First-principles data

CrTi$_2$Te$_6$ (P-3m1, trigonal)
functional: r2SCAN+rVV10
first-neighbor distance r(Cr–Te): 2.69 Å
first-neighbor distance r(Ti–Te): 2.77 Å

CsCl-type PrZn
functional: r2SCAN
unscreened free-carrier plasma energy ħω_p: 4.43 eV
lowest-energy plasmon: 12.03 eV
−ε$_1$/ε$_2$ at 633 nm: 0.11
absorptance averaged over the solar spectrum in the opaque limit: 42 %
VLT (10 nm film): 22 %
average interband dielectric loss factor ε″ over the 800–2500 nm band: 26

Sc6IrCu5 (Cmmm)
functional: r2SCAN
C44: 50.2 GPa
C55: 50.6 GPa
C66: 37.5 GPa

Li$_2$MnP$_4$O$_{12}$ (Pnma, orthorhombic)
functional: HSE06
max abs(m) in Mn atomic spheres: 4.23 Bohr magnetons

ScZr$_4$In$_5$ (P4/mmm, tetragonal)
functional: r2SCAN
total magnetic moment per atom: 0.05 Bohr magnetons per atom

CoRh$_5$Pt$_6$ (Immm, orthorhombic)
functional: r2SCAN
DOS at E$_F$ with SOC: 1.27 per eV per atom
cohesive energy E$_c$ including the spin-orbit interaction: 5.20 eV atom⁻¹

Bi(BF$_4$)$_3$ (P6$_3$/m, hexagonal)
functional: r2SCAN
F 2p orbital occupancy per atom: 5.5
occupied F 2p band center relative to the valence band maximum: -2.30 eV

Hf$_2$PdZn$_3$ (Fmmm, orthorhombic)
functional: r2SCAN
400–700 nm absorption cross section per volume of a sphere in water in the small-particle limit: 17 μm²/μm³
700–1350 nm absorption cross section per volume of a sphere in water in the small-particle limit: 6.0 μm²/μm³

Ba3Pt2ZrO9 (P63/mmc)
functional: HSE06
theoretical band-gap energy: 3.69 eV

Li$_3$CrH$_7$ (Cm, monoclinic)
functional: r2SCAN shifted to the HSE06 gap
refractive index n at 8° from [100] (λ = 589 nm): 1.97
refractive index along the b axis at 589 nm: 2.04
refractive index at 589 nm approximately along c*: 2.07

Ni$_6$Ge$_2$Si (P-62m, hexagonal)
functional: r2SCAN
average interband dielectric loss factor ε″ over the 800–2500 nm band: 28

La$_2$Rh$_4$Sb$_3$Te (P-4m2, tetragonal)
functional: r2SCAN
total magnetic moment per atom: 0.00 Bohr magnetons per atom